Formula, Space group, System, Method, Total spin moment per cell [Bohr magnetons], Largest local magnetic moment (spin contribution) [Bohr magnetons]
Na3ZrF8, "Cmcm, no. 63", "Zr_Na^0 (site 2 of 2), 24-atom simulation cell", r2SCAN meta-GGA, 1, 0.659